Simulation summary

Crystal	Symmetry	Case	Theory	Remark	Result
diamond cubic Si	-	nearest-neighbor As<sub>Si</sub>–Ge<sub>Si</sub> pair, charge +1, atom: Si with 3 Si at 2.35 to 2.36 Å and 1 As at 2.41 Å, 2.4 Å from the defect	r2SCAN ΔSCF	such values missed their lab check; one k-point can split like atoms by about 0.3 eV; the frozen core may make Si's shifts 10 to 20% too large	ΔE<sub>B</sub>(Si 2p) relative to the perfect crystal 0.78 eV; initial-state Si 2p binding-energy shift with respect to the pristine crystal 0.80 eV; final-state term of the Si 2p CLS (referenced to the defect-free bulk) -0.02 eV
HfZrO<sub>4</sub>	Pc	nearest-neighbor V<sub>O</sub>–H<sub>i</sub> pair, polar orthorhombic phase, Hf and Zr in alternate (001) planes, charge -2, spin 1/2, on the O site with 1 Hf and 2 Zr at a mean 2.11 Å, about C1 symmetry, nucleus: Hf with 1 H at 2.02 Å and 6 O at 2.03 to 2.19 Å, 3.7 Å from the atom with the most spin	r2SCAN on HSE06 geometries	-	local spin population from Voronoi analysis 0.016 electrons
gas-phase ion-pair formation e⁻ + GaH3(SMe2) → GaH2(SMe2)⁺ + H⁻ + e⁻	-	-	CCSD(T)//ωB97X-D3(BJ)	not checked against measurements	0 K thermochemical threshold energy 8.34 eV
amorphous ternary oxide containing indium and gallium in a mole ratio of 1 to 1	-	O atom (bonded to 2 In and 1 Ga; 3.30 Å from the defect) at an O vacancy (charge 0; the missing O was bonded to 1 In and 2 Ga; nearest metals Ga at 1.6 Å, In at 2.2 Å, Ga at 3.1 Å, Ga at 3.7 Å and In at 3.8 Å)	HSE06 on r2SCAN geometries	such values missed their lab check; a learned potential made the glass	¹⁷O quadrupolar coupling constant C_Q 5.07 MHz
amorphous SiO2 with 4.1 OH per nm²	-	full inhibitor layer of ethanol (bound by EtOH + OH* → C2H5O* + H2O), 1.45 nm² cell, 3.4 molecules per nm²	ωB97M-V//r2SCAN+rVV10	r2SCAN+rVV10 missed its lab check on layers' densities and losses; one patch of a glass that a learned potential made; the slab has a lower form; this layer may not form	reaction energy per molecule, averaged over the layer -0.16 eV; ΔE for re-adding the most weakly bound molecule to the layer -0.04 eV
two-atom system of uncharged C and P in free space	-	vs. E<sub>cm</sub>, classical scattering on the repulsive part of V(r), lowest state found	scalar-relativistic MP2	not checked against measurements	momentum-transfer cross section at 100 eV 1.92 Å²; momentum-transfer cross section at 300 eV 0.952 Å²; momentum-transfer cross section at 1000 eV 0.391 Å²; momentum-transfer cross section at 3000 eV 0.145 Å²
bare a-Al<sub>2</sub>O<sub>3</sub>	-	reaction Al(CF3COO)3* + 3 H* (on O) → Al vacancy holding 3 H + Al(CF3COO)3(g) at a top Al atom (originally bonded to 3 O), 1.11 nm² slab cell	RPBE//r2SCAN+rVV10	not checked against measurements; crowded by its periodic images; one patch of a glass that a learned potential made	desorption energy of the volatile etch product 2.35 eV
beta-Si<sub>3</sub>N<sub>4</sub>	-	Rh<sub>Si</sub>	hybrid DFT (HSE06)	less sure for a partly filled d or f shell; an unsure finite-size correction; the carriers may be the host's own; a charge may not be stable; the host's gap may be too narrow	(4-/5-) thermodynamic transition level above the valence band edge 5.46 eV; (4-/5-) thermodynamic transition level below the conduction band edge 0.30 eV
added Ge atom in a-Si<sub>3</sub>N<sub>4</sub>	-	ground-state site in each structural model, averaged over models	PBEsol on r2SCAN geometries	not checked against measurements; a learned potential made the glass; the guest binds to a flaw of the glass in some cells; a charge between them is left out, as it didn't stay on the guest; inside a band	(4+/2+) thermodynamic transition level above the valence band edge -0.36 eV
crystalline TiBr<sub>4</sub>	-	molecular crystal, space group Pa-3, 8 formula units per primitive cell	r2SCAN+rVV10//rev-vdW-DF2	the same calculation in rev-vdW-DF2 missed its lab check on differences between like compounds; melting and decomposition are ignored	log₁₀(P<sub>sat</sub>/Pa) at -50 °C -0.2; log₁₀(P<sub>sat</sub>/Pa) at 0 °C 2.3; log₁₀(P<sub>sat</sub>/Pa) at 25 °C 3.2; log₁₀(P<sub>sat</sub>/Pa) at 50 °C 4.0; sublimation temperature at 1 Torr vapor pressure 269 K
SiH4 adsorbed on 4H-SiC(0001), with one OH on each top Si atom	-	coverage 1.02 per nm², intact	rev-vdW-DF2//r2SCAN+rVV10	not checked against measurements; an idealized termination	adsorption energy, defined as E(adsorbate/surface) − E(surface) − E(free adsorbate) -0.18 eV
hydroxylated monoclinic HfO2(-111), with 2.3 terminal OH and 2.3 bridging OH per nm²	-	surface O atom (bonded to Hf, and to Hf of the adsorbate; accepting an H bond from O; level with the adsorbate-free surface's top heavy atom) beside the adsorbed product of the step O-H* + HfCp2Cl2 → O-Hf(C5H5)2Cl* + HCl, coverage 0.76 per nm²	r2SCAN+rVV10	the product may have lower forms	d_O-Hf 2.02 Å; d(O–Hf_ads) 1.92 Å; d(H···A) of the H-bond accepted from O 1.90 Å